Calculated properties

At the HISS level, an O vacancy with extra NH, near the a-HfO2/a-In2O3 interface (2.4 Å into the amorphous In2O3 from interface 1) (remark: one site in one model; the passivant doesn't stay bonded at the defect; the defect moves or rebonds away from this site; includes a wider rearrangement of the stack; the same calculation in HSE06 missed its lab check) shows a (+6/+5) charge transition level above the VBM of amorphous In2O3 of 1.44 eV and a (+5/+3) charge transition level above the VBM of amorphous In2O3 of 1.94 eV.